DFT results

With transition-state theory on r2SCAN+rVV10 (no better than guessing on published processes), we obtain for the initial uptake of tricarbonyl(trimethylenemethane)ruthenium after the inhibitor 3-hexyne (100 Pa; a layer with a one-molecule gap in each cell wherever it stays) on bare Ru(0001) versus methylated amorphous SiO2 (a model of SiOCH), with 2.8 Si-CH3 and 1.4 OH per nm² (precursor at 10 Pa) (remark: this method missed its lab check on sticking probabilities; first steps on ideal surfaces, not a film's selectivity; one patch of a glass that a learned potential made; the slab may have a lower form; this approach missed its lab check on selectivity; uptake on Ru(0001) is rough; uptake on SiOCH may be too low) a base-10 logarithm of the uptake rate on Ru(0001) relative to SiOCH at 150 °C of -1.4.